compound & space group & theory & remark & energy of mixing from K2TaNbO6 and Na2TaNbO6 in the Fm-3m structure [meV/atom] \\
\hline
NbTaNaKO6 & F-43m, cubic & DFT (r2SCAN) & doubtful: the cell and its end members may not have kept one structure & 2.516 \\